{"formula": "ClF₂GeRb (010) surface", "sg": "No. 11", "case": "18.0 Å film", "xc": "HSE06 hybrid DFT", "surface energy [J/m2]": 0.1}
{"formula": "Al₂As₃B", "sg": "No. 119", "case": "neutral As-on-B antisite, 30-atom cell, from the pure elements", "xc": "SevenNet-l3i5 (machine-learned potential)", "energy of formation [eV]": -0.5}